First-principles data

We ran r2SCAN meta-GGA on MoSbF6 in R-3, #148 and found that its total magnetic moment per atom is 0.38 μ_B/atom. We ran r2SCAN meta-GGA on GaAl3N2As2 in Cm (-1.5% biaxial strain in the (010) plane, other dimensions held) and found that its strain energy per atom is 5.727 meV atom⁻¹ and its average in-plane normal stress (+ tensile, − compressive) is -3.909 GPa. When HfNi3Si4 in Pm, #6 is calculated with r2SCAN meta-GGA, the a is 4.962 Å, the lattice constant b is 3.483 Å, the c-axis lattice parameter is 6.492 Å, the ρ_calc is 7.146 g/cm³, the ⟨d_NN⟩ is 2.339 Å and the lattice angle β of the conventional cell is 104.8 degrees. We ran DFT (PBEsol) on LaGaH6 in R-3m, #166 and found that its average DOS within approximately ±0.2 eV of the Fermi level is 0.088 states/eV per atom, its stiffness matrix element C11 is 140.2 GPa, its stiffness matrix element C12 is 51.78 GPa, its stiffness matrix element C13 is 30.22 GPa, its stiffness matrix element C33 is 88.13 GPa and its stiffness matrix element C44 is 0.36 GPa.